* transition state of the gas-phase protolysis Mo((CH3)3CN)2Cl2 + HCOOH → Mo((CH3)3CN)2(HCOO)Cl + HCl, via the spin-singlet route: ωB97X-D3(BJ) imaginary frequency ν‡ (absolute value) 103 cm-1, overall charge on the first reactant's atoms by Hirshfeld (stockholder) partitioning 0.11 e
* first TS of Ga-N cleavage (GaN cluster model Ga(OH)2(H2O)-NHGa(OH)2(H2O), etchant HF with H3O⁺, aqueous), 3 further explicit waters, etchant at 1 mol/L, its parts already together, a path on which the metal first binds the new group; at this point: Ga-F forms: B3LYP-D4/C-PCM imaginary frequency (absolute value) 101 cm-1
* transition state (TS) of the gas-phase silylation Ta(N(CH3)2)5 + SiH2Cl2 → Ta(N(CH3)2)4(SiHCl2) + HN(CH3)2, singlet channel, step 2 out of 2: ωB97X-D3(BJ) imaginary frequency ν‡ (absolute value) 88 cm-1, length of the additional Ta-Cl bond between the two reactants 2.84 Å, MBO of the extra Ta–Cl bond between the two reactants 0.41, overall charge on the first reactant's atoms by Hirshfeld (stockholder) partitioning 0.30 e
* transition state for conversion of RhF6 and CH3OH into Rh(CH3O)F5 and HF by homogeneous vapor-phase protonolysis, reaction path with 2S+1 = 2: ωB97X-D3(BJ) (remark: spin-contaminated) imaginary frequency ν‡ (absolute value) 183 cm-1, overall charge on the first reactant's atoms by Hirshfeld (stockholder) partitioning -0.41 e, summed atomic spin populations Σρ_spin of the reactant 1 fragment -0.05
* transition state of the gas-phase abstraction Al(CH3CH(CH3)O)(CH3)2 + O → Al(CH3CH(CH2)O)(CH3)2 + OH, reaction in the triplet state: ωB97X-D3(BJ) imaginary frequency ν‡ (absolute value) 1363 cm-1, length of the additional Al-O bond between the two reactants 1.74 Å, MBO of the extra Al–O bond between the two reactants 1.14, overall charge on the first reactant's atoms by Hirshfeld (stockholder) partitioning 0.37 e, summed atomic spin populations Σρ_spin of the reactant 1 fragment 1.43
* the transition state of the gas-phase protolysis Ni(CH2CHCH2)Cp + CH3CH2OH → Ni(CH2CHCH2)(CH3CH2O) + CpH, singlet path: ωB97X-D3(BJ) imaginary frequency ν‡ (absolute value) 891 cm-1, overall charge on the first reactant's atoms by Hirshfeld (stockholder) partitioning 0.11 e
* saddle point for the gas-phase RuOF4 + N2H4 → Ru(NH2NH)(OH)F4 addition, via the spin-singlet route: ωB97X-D3(BJ) (remark: spin-contaminated) imaginary frequency ν‡ (absolute value) 175 cm-1, overall charge on the first reactant's atoms by Hirshfeld (stockholder) partitioning -0.37 e, magnitude of the net spin population on the first reactant's atoms 0.91
* transition state for conversion of SiHI2CH3 and HI into SiHI3 and CH4 by homogeneous vapor-phase protonolysis, via the spin-singlet route: ωB97X-D3(BJ) imaginary frequency ν‡ (absolute value) 384 cm-1, length of the additional Si-H bond between the two reactants 1.78 Å, MBO of the extra Si–H bond between the two reactants 0.21, overall charge on the first reactant's atoms by Hirshfeld (stockholder) partitioning 0.26 e
* transition state for conversion of Al(CH3)3 and HBr into Al(CH3)2Br and CH4 by homogeneous vapor-phase protonolysis, via the spin-singlet route: ωB97X-D3(BJ) imaginary frequency ν‡ (absolute value) 493 cm-1, overall charge on the first reactant's atoms by Hirshfeld (stockholder) partitioning -0.06 e
* transition state of the gas-phase ligand metathesis of Al(CH3)2Cl with SiH(CH3)3 yielding AlH(CH3)Cl and Si(CH3)4, via the spin-singlet route: ωB97X-D3(BJ) imaginary frequency ν‡ (absolute value) 262 cm-1, length of the additional Al-Si bond between the two reactants 2.68 Å, MBO of the extra Al–Si bond between the two reactants 0.27, overall charge on the first reactant's atoms by Hirshfeld (stockholder) partitioning -0.10 e
* transition state of the gas-phase ligand metathesis of Al(CH3)2Cl with SiCl(CH3)3 yielding Al(CH3)Cl2 and Si(CH3)4, via the spin-singlet route: ωB97X-D3(BJ) imaginary frequency ν‡ (absolute value) 242 cm-1, overall charge on the first reactant's atoms by Hirshfeld (stockholder) partitioning -0.14 e
* transition state for conversion of InH2Cl and H2 into InH3 and HCl by homogeneous vapor-phase protonolysis, via the spin-singlet route: ωB97X-D3(BJ) imaginary frequency ν‡ (absolute value) 984 cm-1, length of the additional In-H bond between the two reactants 2.13 Å, MBO of the extra In–H bond between the two reactants 0.13, overall charge on the first reactant's atoms by Hirshfeld (stockholder) partitioning 0.04 e
* TS-2 of aqueous H2O2 attack, O–O bond preserved, cleaving the Y–O bond in Y(OH)F(H2O)-OY(OH)2(H2O), an Y2O3 cluster model, 3 further explicit waters, etchant at 1 mol/L, a path on which the metal first binds the new group; at this point: Y-O breaks: B3LYP-D4/C-PCM imaginary frequency (absolute value) 62 cm-1
* transition state of the gas-phase ligand exchange Ti(CH3)2Cp2 + AlCl3 → Ti(CH3)2CpCl + AlCpCl2, singlet channel, step 1 out of 2: ωB97X-D3(BJ) imaginary frequency ν‡ (absolute value) 46 cm-1, length of the additional H-Al bond between the two reactants 2.19 Å, MBO of the extra H–Al bond between the two reactants 0.12, overall charge on the first reactant's atoms by Hirshfeld (stockholder) partitioning 0.34 e
* transition state for conversion of AlFI2 and HI into AlI3 and HF by homogeneous vapor-phase protonolysis, via the spin-singlet route: ωB97X-D3(BJ) imaginary frequency ν‡ (absolute value) 788 cm-1, overall charge on the first reactant's atoms by Hirshfeld (stockholder) partitioning -0.14 e
* transition state of the gas-phase ligand metathesis of Mo(CH2CHCH2)4 with BH3 yielding MoH(CH2CHCH2)3 and BH2CH2CHCH2, singlet channel, step 1 out of 2: ωB97X-D3(BJ) imaginary frequency ν‡ (absolute value) 275 cm-1, overall charge on the first reactant's atoms by Hirshfeld (stockholder) partitioning 0.53 e
* transition state of the gas-phase protolysis Ru(MeCp)2 + HI → Ru(MeCp)I + MeCpH, singlet path; MeCpH: 1-methylcyclopentadiene: ωB97X-D3(BJ) imaginary frequency ν‡ (absolute value) 304 cm-1, overall charge on the first reactant's atoms by Hirshfeld (stockholder) partitioning 0.56 e
* transition state of the gas-phase protolysis Ni(acac)2 + HCOOH → Ni(HCOO)(acac) + Hacac, triplet path; Hacac: acetylacetone (enol), acac: acetylacetonate: ωB97X-V imaginary frequency ν‡ (absolute value) 108 cm-1, overall charge on the first reactant's atoms by Hirshfeld (stockholder) partitioning 0.17 e, summed atomic spin populations Σρ_spin of the reactant 1 fragment 1.93
* the transition state of the gas-phase silylation MoO2(acac)2 + SiH2Cl2 → MoO2(SiHCl2)(acac) + Hacac, singlet path; Hacac: acetylacetone (enol), acac: acetylacetonate: ωB97X-D3(BJ) imaginary frequency ν‡ (absolute value) 126 cm-1, length of the additional Mo-Cl bond between the two reactants 3.02 Å, MBO of the extra Mo–Cl bond between the two reactants 0.30, overall charge on the first reactant's atoms by Hirshfeld (stockholder) partitioning 0.36 e